First-principles data

Compound & Symmetry & System & Method & gap in the paramagnetic DMFT spectral function [eV] & DMFT mass enhancement & γ per formula unit (DMFT) [mJ/(mol K²)] & Maximum persistent local magnetic moment along one axis in the paramagnetic state (DMFT) [μB] & Maximum instantaneous local moment along a single axis (DMFT) [μB] \\
\hline
Ti2Mn3Fe & P63/mmc & double counting: fixed, bands: pbesol, kelvin: 600 & PBEsol+DMFT at 600 K with a fixed double counting, paramagnetic & 0.0 & 1.64 & 38.0 & 0.68 & 2.17 \\